Computed values

Formula  Symmetry  Functional  Near-Fermi-level density of states (DOS, window half-width ≈ 0.2 eV) [states/eV per atom]
Ag2GaAl2  P-3m1  optB88-vdW  0.385